ReMo3S6Se2 (space group #44); r²SCAN+D3(BJ); lattice parameter a 3.213 angstrom; lattice constant b 24.98 angstrom; unit cell dimension c 5.559 angstrom
cubic Hf3N4, Pd substitutional on Hf, 16.7% Pd; GGA-PBEsol; lattice parameter a 6.687 angstrom; average distance from the impurity site to the 8 nearest atoms 2.334 angstrom; per-atom volume change ΔV/V_0 1.590 %
TaCr3Cu2S8 (space group #166); r2SCAN meta-GGA (remark: not the ground state); lattice parameter a 7.086 angstrom; unit cell dimension c 16.98 angstrom
Al3In5As8 (space group #8); r2SCAN meta-GGA; lattice parameter a 27.54 angstrom; lattice constant b 4.200 angstrom; unit cell dimension c 7.278 angstrom
In6Pt4Ba (space group #121); r2SCAN meta-GGA; lattice parameter a 7.114 angstrom; unit cell dimension c 9.996 angstrom; ρ 10.55 g/cm3; mean distance to the closest neighbouring atom 2.741 angstrom; minimum nearest-neighbour distance 2.657 angstrom
Cu2HgSiSe4 (space group Pmn21), Ge substituting for Si, 1 in 4; r2SCAN meta-GGA; lattice parameter a 8.063 angstrom; lattice constant b 6.830 angstrom; unit cell dimension c 6.603 angstrom; average distance from the impurity site to the 4 nearest atoms 2.398 angstrom; per-atom volume change ΔV/V_0 0.751 %
Ga6P4AsSb (space group P3m1), Te substituting for P (site 4 of 4), 1 in 16; r2SCAN meta-GGA; lattice parameter a 4.003 angstrom; unit cell dimension c 19.44 angstrom; average distance from the impurity site to the 4 nearest atoms 2.681 angstrom; per-atom volume change ΔV/V_0 2.257 %
AlCoRh2, (11-20) slab, about 8 Å thick; GGA-PBEsol; lattice parameter a 4.646 angstrom; lattice constant b 8.176 angstrom; mean distance to the closest neighbouring atom 2.428 angstrom; z_max − z_min of the atomic positions 7.064 angstrom
ZnFe4W (space group #216), Au substitutional on Fe, 1 in 16; r2SCAN meta-GGA; lattice parameter a 6.773 angstrom; average distance from the impurity site to the 6 nearest atoms 2.495 angstrom; per-atom volume change ΔV/V_0 3.671 %
Ga2Cu4TiSc (space group #123); GGA-PBEsol; lattice parameter a 4.426 angstrom; unit cell dimension c 5.836 angstrom; ρ 7.066 g/cm3; mean distance to the closest neighbouring atom 2.638 angstrom; mean interatomic distance between gallium and its 14 nearest neighbouring atoms 2.812 angstrom
Ga4In4As3Sb5 (space group #25); r2SCAN meta-GGA; lattice parameter a 4.357 angstrom; lattice constant b 4.373 angstrom; unit cell dimension c 24.77 angstrom
MnTe2S6 (space group #12); r²SCAN+rVV10; lattice parameter a 11.76 angstrom; lattice constant b 3.621 angstrom; unit cell dimension c 10.65 angstrom